According to r2SCAN+rVV10, glassy Ti22.4Al8.5La4.6O64.5 (remark: a learned potential made the glass) has an electronic dielectric constant of 4.68 and a static dielectric constant of 24.2.
According to r2SCAN+rVV10, glassy Zn16.3In11.1Sn9.5W2.8O60.3 (remark: a learned potential made the glass) has a density of 6.402 g/cm³, a Young's modulus of 87.601 GPa, a mean coordination of the cations of 5.119, a mean bond length of 2.052 Å and a formation energy of -1.747 eV/atom.